First-principles data

PBEsol on HSE06 geometries run on HfZrO4 (Pc), La_Zr–W_Hf center, polar orthorhombic phase, Hf and Zr in alternate (001) planes, charge -2, spin 3/2, about C1 symmetry, nucleus: Zr with 7 O at 2.05 to 2.22 Å, 3.48 Å from the atom with the most spin (remark: not checked against measurements) finished: ⁹¹Zr quadrupole coupling constant C_Q = 30.3 MHz
PBEsol on HSE06 geometries run on m-ZrO2, Ga_Zr–Ta_Zr center, charge -1, spin 1/2, about C1 symmetry, nucleus: Zr with 7 O at 2.06 to 2.33 Å, 3.27 Å from the atom with the most spin (remark: not checked against measurements) finished: ⁹¹Zr quadrupole coupling constant C_Q = 17.8 MHz